{"compound": "fluorinated monoclinic HfO2(-111) surface (18.3 F/nm²)", "system": "surface Hf atom (bonded to 3 O and 4 F, and to O of the adsorbate; 2.1 Å below the adsorbate-free surface's top heavy atom) beside intact adsorbed H2O, coverage 0.76 per nm²", "method": "HSE06 ΔSCF on r2SCAN+rVV10 geometries", "remark": "its lab check passed, but had no case like this; the surface is metastable, as it has a lower form; a bond of the surface opens; less sure for a transition metal in a compound", "Hf 4f7/2 core-level shift with respect to the substrate line [eV]": 1.13}